Simulation summary

Crystal	Space group	Case	Functional	Remark	IP [eV]	measured
GeS	-	2D sheet	PBEsol	-	4.44	-
SiC(101̄0) slab	P6₃/mmc, #194	thickness t = 4.9 Å	PBEsol	-	5.85	SiC (cubic, F-43m): ionisation energy = 7 eV (photoemission threshold)
B₂NP(112̄0) slab	R3m, #160	thickness t = 8.7 Å	PBE	-	4.86	-
HgZn₂Se₃(100) slab	Imm2, #44	thickness t = 8.2 Å	PBEsol	-	5.59	-
ordered In₀.₂₅Ga₀.₂₅Al₀.₅Sb(010) slab	Cm, #8	thickness t = 8.8 Å	LDA	-	4.90	-
4H-Ge	P63/mmc	(10-10) surface, 13.9 Å film, hydrogen-capped	rev-vdW-DF2	-	4.39	-
SnPt₂Se₆	C2/m, #12	2D sheet, 2 ML	PBE+D3(BJ)	-	5.12	-
HfGeO₄(100) slab	Cmmm, #65	thickness t = 9.7 Å	PBE	-	7.83	-
1T-SnSe2	P-3m1	sheet, 3 layers	PBE+D3(BJ)	-	5.91	-
ordered Hf₀.₅Zr₀.₅Se₂	C2/m, #12	2D sheet, 2 ML	LDA	-	5.66	-
CaMnO3	Pnma	(100) surface, 5.4 Å film	r2SCAN	not the ground state	5.79	-
ordered Zr₀.₅Ti₀.₅NI	Pmm2, #25	2D sheet, 2 ML	LDA	doubtful	5.55	-